Simulation summary

C<sub>4</sub>Hf<sub>3</sub>Ti (Pm-3m) / GGA-PBEsol / ν<sub>VRH</sub> 0.198 / polycrystalline P-wave velocity 6.690 km s⁻¹ / transverse acoustic velocity v<sub>T</sub> in polycrystalline form 4.106 km s⁻¹ / Debye temperature from elastic constants 594.2 K
Ag<sub>4</sub>BrCl<sub>3</sub> (I-42m) / HSE / calculated E<sub>gap</sub> 2.64 eV